Computed values

Ti2TaGe6 (C222) by PET-OMAD-S (machine-learned potential) → shear modulus (VRH average) 90.64 GPa, polycrystalline Young's modulus (Hill) 221.0 GPa, νH 0.219, polycrystalline longitudinal sound velocity 5.465 km s⁻¹, transverse elastic wave velocity in the polycrystal 3.278 km s⁻¹, θD from the mean sound velocity 432.2 K
Li2TeI6 (R-3, #148), isolated sheet, 2 layers by r2SCAN+D3(BJ) (remark: doubtful) → average electron effective mass 1.84 m_0
ordered CdS0.875Se0.125 (R3m, #160), point defect H_i (q = 0), 48-atom cell, from the pure elements by PET-OMat-S (machine-learned potential) → E_f 1.02 eV
strontium calcium magnesium phosphide SrCaMgP2 (Cmc2_1, #36), (110) surface, 8.2 Å film by hybrid DFT (HSE06) → calculated electronic band gap 1.46 eV